Simulation summary

Compound, Symmetry, Functional, Wavelength (dip in reflectance) [nm], Reflectance (dip in reflectance) [%]
Hf1 Pd3 Zr1, "C2/m, no. 12", DFT-r2SCAN, 500, 38
MgNbPt6, P4/mmm, DFT-r2SCAN, 620, 56
Mg6Ni2Rh, Immm, DFT-r2SCAN, 460, 49
Fe2 Sb1 Ti1, "Fm-3m, no. 225", DFT-r2SCAN, 570, 48
BaSrAg, I4mm, DFT-r2SCAN, 410, 31
La2Pt4AgZn3, P-4m2, DFT-r2SCAN, 500, 43
ordered MoTe0.5Se1.5, "Pm, no. 6", r2SCAN+rVV10, 700, 35
Ba2 Ga1 Pd1, "R3m, no. 160", r2SCAN+rVV10, 400, 25